| formula | case | method | remark | adsorption energy E_ads, with ½ E(Al2Cl6) as the adsorbate reference [eV] |
|---|---|---|---|---|
| AlCl3 on α-cristobalite SiO2 (101) with 4.9 NH2 per square nanometre | molecular adsorption, coverage 0.61 nm⁻² | ωB97M-V//r2SCAN+rVV10 | not checked against measurements; the surface is metastable, as it has a lower form | -1.62 |